Computed values

crystal, space group, case, method, remark, result
SrGa2Se2Te2, Cccm, "neutral Ga vacancy, 28-atom cell", PBEsol+D3, doubtful, total magnetic moment per cell 0.493 Bohr magnetons; highest spin magnetic moment among all atomic sites 0.133 Bohr magnetons
beta-MgMoO₄, -, "zirconium incorporated on the molybdenum sublattice (ZrMo) (site 1 of 2), 1 in 4", PBEsol, -, total magnetic moment per cell 2 Bohr magnetons; highest spin magnetic moment among all atomic sites 0.552 Bohr magnetons
orthorhombic Mg₂C₃, Pnnm, "sodium incorporated on the magnesium sublattice (NaMg), 1 in 16", vdW-DF-cx, "doubtful: the moment doesn't fit the electron count, so bands are partly filled on this k-mesh", total magnetic moment per cell 0.681 Bohr magnetons; highest spin magnetic moment among all atomic sites 0.050 Bohr magnetons
Te4O9, R-3, "Fe substituting for Te (6-fold site), 1 in 8", r2SCAN+rVV10, "doubtful: the moment doesn't fit the electron count, so bands are partly filled on this k-mesh", total magnetic moment per cell 3.546 Bohr magnetons; highest spin magnetic moment among all atomic sites 2.590 Bohr magnetons
cubic BaSrSi, F-43m, "neutral strontium vacancy defect (VSr), 24-atom cell", N12, -, total magnetic moment per cell 2 Bohr magnetons; highest spin magnetic moment among all atomic sites 0.119 Bohr magnetons
hexagonal Mn₆Co₆WGe₅, P-62m, far pair, PBEsol, "doubtful: the cell, or its vacuum, may be too small for this result", total magnetic moment per cell 28.57 Bohr magnetons; binding energy Eb of the defect pair (negative for attraction) 0.248 eV
orthorhombic Al₄N₃P, Cmc2₁, "carbon incorporated on the nitrogen sublattice (CN) (site 1 of 2), 1 in 18", BEEF-vdW, -, total magnetic moment per cell 0.996 Bohr magnetons; highest spin magnetic moment among all atomic sites 0.241 Bohr magnetons
L12 MnNi₃, -, "vanadium incorporated on the manganese sublattice, 1 in 8", optPBE-vdW, doubtful, total magnetic moment per cell 32.49 Bohr magnetons
Li4OsH6, R-3c, "Ir substituting for Os, 1 in 4", optB88-vdW, doubtful, total magnetic moment per cell 0.357 Bohr magnetons; highest spin magnetic moment among all atomic sites 0.057 Bohr magnetons
antifluorite Mg₂C, -, "rhodium incorporated on the magnesium sublattice (RhMg), 3.85% Rh", r2SCAN, doubtful: the cell's symmetry or starting geometry may have kept it from a lower structure, total magnetic moment per cell 3 Bohr magnetons; highest spin magnetic moment among all atomic sites 1.218 Bohr magnetons
FrK2CrO4, I-42m, "neutral Cr vacancy, 32-atom cell", r2SCAN+rVV10, -, total magnetic moment per cell 2 Bohr magnetons; highest spin magnetic moment among all atomic sites 0.380 Bohr magnetons
monoclinic GaAlO₃, Cm, "mercury incorporated on the gallium sublattice (HgGa) (site 2 of 3), 1 in 9", PBEsol, -, total magnetic moment per cell 1 Bohr magnetons; highest spin magnetic moment among all atomic sites 0.220 Bohr magnetons
tetragonal Sn₂TiO₄, P4₂/mbc, "palladium incorporated on the tin sublattice (PdSn), 1 in 8", r2SCAN+rVV10, -, total magnetic moment per cell 0.000 Bohr magnetons; highest spin magnetic moment among all atomic sites 0.000 Bohr magnetons
trigonal Al₄P₂AsSb, P3m1, "neutral aluminum vacancy defect (VAl) (next to 1 As and 3 Sb), 72-atom cell", LDA, "doubtful: the moment doesn't fit the electron count, so bands are partly filled on this k-mesh", total magnetic moment per cell 0.503 Bohr magnetons; highest spin magnetic moment among all atomic sites 0.030 Bohr magnetons
monoclinic MoS₂Cl₃, P2₁/c, "neutral molybdenum-on-chlorine antisite defect (MoCl) (site 3 of 3), 24-atom cell", rVV10, doubtful, total magnetic moment per cell 0.333 Bohr magnetons; highest spin magnetic moment among all atomic sites 0.738 Bohr magnetons
cubic Cs₂TlRhCl₆, Fm-3m, "selenium incorporated on the chlorine sublattice (SeCl), 1 in 24", PBEsol, -, total magnetic moment per cell 1 Bohr magnetons; highest spin magnetic moment among all atomic sites 0.365 Bohr magnetons